DFT results

At the PET-OMAD-S+D3(BJ) (machine-learned potential) level, CdMgS₃Zn (P3m1) shows a softest optical mode frequency at q = 0 (negative if unstable) of 27.95 cm^-1.
According to DFT (PBE), AlBN₂ (P3m1) (at 5 GPa) has a softest optical mode frequency at q = 0 (negative if unstable) of 158.6 cm^-1 and a mean clamped-ion dielectric constant of 4.798.